First-principles data

According to rMS-RPBEl, a neutral Cu-on-Ag antisite (CuAg) in AgCu<sub>4</sub>In (F-43m, no. 216) (simulation box of 24 atoms) has a density of states within about 0.4 eV of the Fermi level of 0.353 states/eV per atom. At the PBEsol level, the (11-20) surface of Ti2VC (P63/mmc) (5.9 Å film) shows a surface energy of 2.38 J/m².